We ran PBEsol on Zn2SSe (P-4m2, No. 115) ((001) biaxial strain, ε = +4.5%) (remark: doubtful) and found that its static dielectric constant is 10.4.